DFT results

BaHgOsO6 (C2) / HSE06 / calculated energy gap 2.40 eV